Computed values

Q: What does LAK on r2SCAN geometries give for an O atom (bonded to 2 Ga and 2 Zn; 3.40 Å from the defect) at interstitial H (charge -1; as a hydroxyl; nearest metals Zn at 2.4 Å, Ga at 2.6 Å, In at 2.6 Å, In at 2.9 Å and Zn at 3.2 Å) in amorphous InGaZnO₄ (remark: such values missed their lab check; a learned potential made the glass; it may ionize in a larger cell; metals trap two of the electrons, and in HSE06 such forms are almost never as stable as charge +1; includes a lasting rearrangement of the glass)?
A: The ¹⁷O quadrupole coupling constant (C_Q) is 1.83 MHz.